Calculated properties

In5AlP6 [P3m1] by PBEsol+D3(BJ) => transverse speed of sound in a polycrystal 2.704 km/s, elastic Debye temperature 310.6 K